Computed values

ZnAl2Te4 [I-4]
functional: derived from HSE06, and from the study of doping limits (r²SCAN, against HSE06's band edges)
separation of the n-type and p-type Fermi-level pinning energies: 1.36 eV

InMgPTe [Pmn21, no. 31]
functional: derived from HSE06, and from the study of doping limits (r²SCAN+rVV10, against HSE06's band edges)
separation of the n-type and p-type Fermi-level pinning energies: 1.23 eV

CsS14TaW6 [P-6, no. 174]
functional: derived from HSE06, and from the study of doping limits (r²SCAN+rVV10, against HSE06's band edges)
separation of the n-type and p-type Fermi-level pinning energies: -0.06 eV

Rb2MgZn2Sn2S8 [C2]
functional: derived from HSE06, and from the study of doping limits (r²SCAN, against HSE06's band edges)
separation of the n-type and p-type Fermi-level pinning energies: 0.62 eV